Calculated properties

When NbInO4 (space group #13) is calculated with DFT-HSE06, the lowest Γ-point phonon frequency excluding acoustic modes (imaginary reported as negative) is 119.0 cm-1.